DFT-HSE06 predicts that CuNb₂O₆ (copper niobate) [#2] (remark: not the ground state; doubtful) has an electron effective mass m* of 2.42 m_0.

DFT-HSE06 gives intermetallic TiCoPtGa [#119] an average volume per atom of 13 Å³/atom.

DFT-r2SCAN predicts that Er₃As₂S [#164] (keeping the Sc₃As₂S lattice) (remark: doubtful: the cell isn't fully relaxed) has a magnetization M of 1.4 μB/atom.

rVV10 predicts that SiBiSe₃ [#148] has a min. optical phonon freq. at Γ (imag. as negative) of 28.63 1/cm.